Computed values

r2SCAN predicts that LuHfHO₃ [Pc, #7] has a mean atomic volume of 12.0 A^3/atom.

r2SCAN+rVV10 gives K3Si2F11 [C2/m] a mean atomic volume of 13.7 A^3/atom.